First-principles data

formula; symmetry; theory; remark; net magnetic moment μ [μB/atom]
Mg31Zn8RuO40; P4/m; r2SCAN; -; 0.00
chromium diboride; I41/amd; r2SCAN; -; 0.66
LiGa2PN4; I-4; HSE06; -; 0.00
NbReSi; P-62m; r2SCAN; -; 0.00
Li2In4GaAlSb4Te4; P-42m; r²SCAN+rVV10; -; 0.00
SrMg2AlN3; Pnnm; r2SCAN; -; 0.00
CsTi12Mo6N21; P-31m; r2SCAN; -; 0.00
BiSnNb2S4; P21/c; r²SCAN+rVV10; the magnetic order is undecided; 0.04
W12FeAl; Cmmm; r2SCAN; -; 0.00
Bi2GeS4; R-3m; HSE06+D3; -; 0.00
RbBO2; R-3c; r2SCAN; -; 0.00
SnAs2O7; C2; r2SCAN; -; 0.00
AgAl5S8; F-43m; r2SCAN; -; 0.00
NiCd2; I4/mcm; PBEsol; -; 0.00
SrLaMg2O3F3; Pmc21; HSE06; -; 0.00
Li3Sr3Nd3Mg17Zn3; R3m; r2SCAN; 4f moments left out; 0.00
Sr3Cu2Mo4O16; P-4; r²SCAN+U; -; 0.00
Ca7HgO8; Fm-3m; r2SCAN; -; 0.00
V6TcRu; I4/mmm; r2SCAN; -; 0.00
GaSnI4; C2/m; r2SCAN; -; 0.00
BaCaTi2O6; C2/c; HSE06; -; 0.00
Ba12Al14O33; P1; r2SCAN; -; 0.00
LiCd2Zn2AlS6; I-42d; r²SCAN+rVV10; -; 0.00
RbKTl2Te4; I422; r²SCAN+rVV10; -; 0.00
Ca2SbN3; C2/m; r²SCAN+rVV10; -; 0.00
indium bismuthide; P4/nmm; LDA; -; 0.00
Zn16Ge15BiSb31Se; P1; HSEsol; -; 0.00
Cu2SiSe3; P31; HSE06; -; 0.00
K24Bi7BrCl48; P-1; HSEsol; -; 0.00
LaIr2Si; I41/amd; r2SCAN; -; 0.00
SrB2O2S2; Pbcn; r2SCAN; -; 0.00
Ca2BiO2(AsO4); Cmc21; r2SCAN; -; 0.00